Simulation summary

At the HSE06 level, the (101) GaGe2V5 surface (space group I4/mcm) (8.5 Å film) shows a density of states within about 0.2 eV of the Fermi level of 0.416 states/eV per atom.
At the PBEsol level, the (110) AgCaGaMg surface (space group F-43m) (4.9 Å film) shows a density of states within about 0.2 eV of the Fermi level of 0.504 states/eV per atom.
At the PBEsol level, a (11-20) film of Pt2NiAg (about 8 Å thick, with Au for the outermost Ag) shows a density of states within about 0.2 eV of the Fermi level of 1.383 states/eV per atom, a spin polarisation near the Fermi level of -52.41 % and a largest spin moment on one atom of 0.934 μB.
At the vdW-DF-C09 level, the (010) surface of SrAg2InGa (space group Imm2) (6.7 Å film) shows a density of states within about 0.2 eV of the Fermi level of 0.489 states/eV per atom.
According to r2SCAN+rVV10+SOC, the (101) PtRu2Ti3 surface (space group P4/mmm) (8.8 Å film) has a density of states within about 0.2 eV of the Fermi level of 0.665 states/eV per atom.
According to PBEsol, a (0001)-cut slab of Al2Ge2Yb (about 14 Å thick) (remark: doubtful) has a density of states within about 0.2 eV of the Fermi level of 1.505 states/eV per atom.
At the HSEsol level, Ti2Ni2Al (space group P4/mbm) shows a density of states within about 0.2 eV of the Fermi level of 0.403 states/eV per atom.
According to HSE12s, the (001) Al5PRu6 surface (space group Immm) (6.3 Å film) has a density of states within about 0.2 eV of the Fermi level of 0.389 states/eV per atom.
At the mBEEF level, the (101) surface of Nb4Sn3 (space group I4/mmm) (10.6 Å film) shows a density of states within about 0.2 eV of the Fermi level of 0.702 states/eV per atom.
At the r2SCAN level, the (110) surface of FeCo4Pt5 (space group Pmmm) (4.3 Å film) shows a density of states within about 0.2 eV of the Fermi level of 0.665 states/eV per atom and a largest spin moment on one atom of 3.487 μB.
At the MGGAC level, the (100) LaPdRuSi2 surface (space group I-4m2) (10.3 Å film) shows a density of states within about 0.2 eV of the Fermi level of 0.450 states/eV per atom.
According to r2SCAN, Hf2TaC2N (space group P3m1) has a density of states within about 0.2 eV of the Fermi level of 0.249 states/eV per atom.